Computed values

crystal & symmetry & theory & result \\
\hline
LaRhCuSn2 & P4/nmm & DFT-r2SCAN & plasma frequency 4.10 eV; rms Fermi velocity 5.50 ×10⁵ m/s; resistivity times mean free path 17.3 ×10⁻¹⁶ Ω m²; lowest plasma frequency 3.87 eV; highest plasma frequency 4.21 eV; resistivity times mean free path along best axis 16.2 ×10⁻¹⁶ Ω m² \\
CmIn & P4/mmm & DFT-r2SCAN & plasma frequency 4.00 eV; rms Fermi velocity 4.86 ×10⁵ m/s; resistivity times mean free path 17.8 ×10⁻¹⁶ Ω m²; lowest plasma frequency 1.95 eV; highest plasma frequency 4.71 eV; resistivity times mean free path along best axis 13.2 ×10⁻¹⁶ Ω m² \\
Pt2Rh & Cmcm & DFT-r2SCAN & plasma frequency 7.37 eV; rms Fermi velocity 4.90 ×10⁵ m/s; resistivity times mean free path 5.23 ×10⁻¹⁶ Ω m²; lowest plasma frequency 6.90 eV; highest plasma frequency 7.81 eV; resistivity times mean free path along best axis 4.74 ×10⁻¹⁶ Ω m² \\
Au4AgCu2 & Pbam & DFT-r2SCAN & plasma frequency 6.89 eV; rms Fermi velocity 10.3 ×10⁵ m/s; resistivity times mean free path 11.2 ×10⁻¹⁶ Ω m²; lowest plasma frequency 6.15 eV; highest plasma frequency 7.78 eV; resistivity times mean free path along best axis 8.99 ×10⁻¹⁶ Ω m² \\
Rh5Sr2B2 & R-3m & DFT-r2SCAN & plasma frequency 3.57 eV; rms Fermi velocity 3.51 ×10⁵ m/s; resistivity times mean free path 14.8 ×10⁻¹⁶ Ω m²; lowest plasma frequency 3.16 eV; highest plasma frequency 4.29 eV; resistivity times mean free path along best axis 10.5 ×10⁻¹⁶ Ω m² \\
Y3SiO & Pnma & DFT-r2SCAN & plasma frequency 1.48 eV; rms Fermi velocity 2.54 ×10⁵ m/s; resistivity times mean free path 64.5 ×10⁻¹⁶ Ω m²; lowest plasma frequency 1.25 eV; highest plasma frequency 1.67 eV; resistivity times mean free path along best axis 53.9 ×10⁻¹⁶ Ω m² \\
Dy4PdGa12 & Im-3m & DFT-r2SCAN & plasma frequency 3.59 eV; rms Fermi velocity 6.61 ×10⁵ m/s; resistivity times mean free path 27.1 ×10⁻¹⁶ Ω m² \\
VTi4N & Cmc21 & DFT-r2SCAN & plasma frequency 1.99 eV; rms Fermi velocity 1.67 ×10⁵ m/s; resistivity times mean free path 23.9 ×10⁻¹⁶ Ω m²; lowest plasma frequency 1.66 eV; highest plasma frequency 2.48 eV; resistivity times mean free path along best axis 17.3 ×10⁻¹⁶ Ω m² \\
ordered W0.25Mo0.75Te0.5Se0.5S & P3m1 & r2SCAN+rVV10 & plasma frequency 0.56 eV; rms Fermi velocity 1.94 ×10⁵ m/s; resistivity times mean free path 331 ×10⁻¹⁶ Ω m²; lowest plasma frequency 0.00 eV; highest plasma frequency 0.69 eV; resistivity times mean free path along best axis 221 ×10⁻¹⁶ Ω m² \\
Zn6Ac2Si3 & P-62m & DFT-r2SCAN & plasma frequency 1.30 eV; rms Fermi velocity 3.43 ×10⁵ m/s; resistivity times mean free path 118 ×10⁻¹⁶ Ω m²; lowest plasma frequency 1.17 eV; highest plasma frequency 1.52 eV; resistivity times mean free path along best axis 91.2 ×10⁻¹⁶ Ω m² \\
Al2AuCu5 & Pbam & DFT-r2SCAN & plasma frequency 8.00 eV; rms Fermi velocity 10.5 ×10⁵ m/s; resistivity times mean free path 8.24 ×10⁻¹⁶ Ω m²; lowest plasma frequency 7.92 eV; highest plasma frequency 8.14 eV; resistivity times mean free path along best axis 7.88 ×10⁻¹⁶ Ω m² \\
Pb3NiEr5 & P63/mcm & DFT-r2SCAN & plasma frequency 2.38 eV; rms Fermi velocity 2.66 ×10⁵ m/s; resistivity times mean free path 25.8 ×10⁻¹⁶ Ω m²; lowest plasma frequency 1.87 eV; highest plasma frequency 3.16 eV; resistivity times mean free path along best axis 16.9 ×10⁻¹⁶ Ω m² \\
Pd4EuK & F-43m & DFT-r2SCAN & plasma frequency 3.06 eV; rms Fermi velocity 2.69 ×10⁵ m/s; resistivity times mean free path 18.4 ×10⁻¹⁶ Ω m²; spin polarisation of current -18 % \\
La5Bi3 & P63/mcm & r2SCAN+rVV10 & plasma frequency 2.25 eV; rms Fermi velocity 3.08 ×10⁵ m/s; resistivity times mean free path 34.6 ×10⁻¹⁶ Ω m²; lowest plasma frequency 1.73 eV; highest plasma frequency 3.05 eV; resistivity times mean free path along best axis 20.4 ×10⁻¹⁶ Ω m² \\
Li13Si4 & Pbam & DFT-r2SCAN & plasma frequency 2.17 eV; rms Fermi velocity 4.91 ×10⁵ m/s; resistivity times mean free path 55.0 ×10⁻¹⁶ Ω m²; lowest plasma frequency 1.15 eV; highest plasma frequency 3.11 eV; resistivity times mean free path along best axis 28.9 ×10⁻¹⁶ Ω m² \\
Ti5ZnN6 & C2/m & DFT-r2SCAN & plasma frequency 4.75 eV; rms Fermi velocity 4.78 ×10⁵ m/s; resistivity times mean free path 11.2 ×10⁻¹⁶ Ω m²; lowest plasma frequency 3.65 eV; highest plasma frequency 5.71 eV; resistivity times mean free path along best axis 8.00 ×10⁻¹⁶ Ω m² \\
Rh2MgSc2 & Immm & DFT-r2SCAN & plasma frequency 4.26 eV; rms Fermi velocity 4.65 ×10⁵ m/s; resistivity times mean free path 13.4 ×10⁻¹⁶ Ω m²; lowest plasma frequency 3.80 eV; highest plasma frequency 4.84 eV; resistivity times mean free path along best axis 10.5 ×10⁻¹⁶ Ω m² \\
MoTaC & C2/m & DFT-r2SCAN & plasma frequency 4.53 eV; rms Fermi velocity 5.21 ×10⁵ m/s; resistivity times mean free path 13.8 ×10⁻¹⁶ Ω m²; lowest plasma frequency 4.09 eV; highest plasma frequency 5.05 eV; resistivity times mean free path along best axis 11.2 ×10⁻¹⁶ Ω m² \\
Pd6TiCa & P4/mmm & DFT-r2SCAN & plasma frequency 3.61 eV; rms Fermi velocity 3.59 ×10⁵ m/s; resistivity times mean free path 15.7 ×10⁻¹⁶ Ω m²; lowest plasma frequency 3.51 eV; highest plasma frequency 3.80 eV; resistivity times mean free path along best axis 15.1 ×10⁻¹⁶ Ω m² \\
Pt2Mg4Y & P42/mnm & DFT-r2SCAN & plasma frequency 4.49 eV; rms Fermi velocity 5.51 ×10⁵ m/s; resistivity times mean free path 14.8 ×10⁻¹⁶ Ω m²; lowest plasma frequency 4.10 eV; highest plasma frequency 5.19 eV; resistivity times mean free path along best axis 11.2 ×10⁻¹⁶ Ω m² \\
Al4Cu & I4/m & DFT-r2SCAN & plasma frequency 9.71 eV; rms Fermi velocity 12.9 ×10⁵ m/s; resistivity times mean free path 7.14 ×10⁻¹⁶ Ω m²; lowest plasma frequency 9.31 eV; highest plasma frequency 10.45 eV; resistivity times mean free path along best axis 6.22 ×10⁻¹⁶ Ω m² \\
ScAgAuZn & F-43m & DFT-r2SCAN & plasma frequency 5.80 eV; rms Fermi velocity 6.63 ×10⁵ m/s; resistivity times mean free path 10.2 ×10⁻¹⁶ Ω m² \\
AuPt2Te3 & P-3m1 & DFT-r2SCAN & plasma frequency 2.91 eV; rms Fermi velocity 4.40 ×10⁵ m/s; resistivity times mean free path 29.5 ×10⁻¹⁶ Ω m²; lowest plasma frequency 2.56 eV; highest plasma frequency 3.08 eV; resistivity times mean free path along best axis 27.3 ×10⁻¹⁶ Ω m² \\
Zr2BBi & P63/mmc & DFT-r2SCAN & plasma frequency 4.46 eV; rms Fermi velocity 5.38 ×10⁵ m/s; resistivity times mean free path 14.6 ×10⁻¹⁶ Ω m²; lowest plasma frequency 3.79 eV; highest plasma frequency 4.76 eV; resistivity times mean free path along best axis 13.7 ×10⁻¹⁶ Ω m² \\